| Compound | Space group | System | Functional | Remark | Result |
|---|---|---|---|---|---|
| Hf₃SnO₈ | P2 | vanadium incorporated on the Hf sublattice (site 1 of 3), 1 of 6 replaced | DD-RSH-CAM | - | calculated gap between filled and empty levels 5.425 eV; net spin moment of the cell 1 μB; largest spin moment on one atom 0.880 μB |
| Al7As4Sb3 | Imm2 | neutral Al-on-As antisite (site 2 of 2), 28-atom cell | SOGGA | - | calculated gap between filled and empty levels 0.000 eV |
| Tl2SnTe5 | Fmmm | Sb substituting for Te (4-fold site), 1 in 20 | HSE06 | doubtful: the moment doesn't fit the electron count, so bands are partly filled on this k-mesh | calculated gap between filled and empty levels 0.000 eV; net spin moment of the cell 0.521 μB; largest spin moment on one atom 0.220 μB |
| Hg₇Se₂Te₅ | P1 | - | HSE06 | - | calculated gap between filled and empty levels 0.015 eV |